We ran DFT (PBEsol) on Cu randomly substituted for Mo in molybdenum (space group #229) (12.0 per 100 lattice sites) and found that its minimum Cu–Cu nearest-neighbor distance is 2.56 Å, its smallest separation between any copper atom and its nearest molybdenum neighbour is 2.61 Å and its minimum Mo–Mo nearest-neighbor distance is 2.56 Å.